Simulation summary

Task: estimate the B3LYP-D4/C-PCM result for the third intermediate in the aqueous cleavage of the Si-Si bond of SiH3-SiH3 (a cluster model of silicon) by F⁻ (4 further explicit waters, etchant at 1 mol/L, associative path; at this point: with the bond broken and a new group on the center).
Answer: Si–Si_LG distance (LG: leaving group) 4.602 Å

Task: estimate the B3LYP-D4/C-PCM result for the intermediate in the aqueous cleavage of the Si-Si bond of SiF3-SiH3 (a cluster model of silicon) by water (helped by H3PO4) (3 further explicit waters, etchant at 1 mol/L, associative path; at this point: adduct).
Answer: Si–Si_LG distance (LG: leaving group) 2.346 Å, new Si–O bond length 1.692 Å and entering group–reaction centre–leaving group bond angle 125 degrees

Task: estimate the B3LYP-D4/C-PCM result for the third transition state in the aqueous oxidation of the Si-Si bond of Si(OH)3-SiH2PH2 (a cluster model of phosphorus-doped silicon) by H2O2 (3 further explicit waters, etchant at 1 mol/L, multistep oxidation; at this point: Si-O forms, Si-Si breaks, O-O breaks and 2 H transfers).
Answer: Si–Si_LG distance (LG: leaving group) 2.454 Å and imaginary frequency magnitude 448 cm-1

Q: What does B3LYP-D4/C-PCM give for the first saddle point on the aqueous pathway for Si-Si bond cleavage in Si(OH)3-SiH2SiH3 (Si cluster model) by H₂O (3 further explicit waters, in pure water, associative path; at this point: Si-O forms)?
A: The Si–Si_LG distance (LG: leaving group) is 2.336 Å, the imaginary frequency magnitude is 99 cm-1, the interatomic distance r(Si-O) for the developing bond is 2.289 Å and the angle between the forming bond and the leaving-group bond is 84 degrees.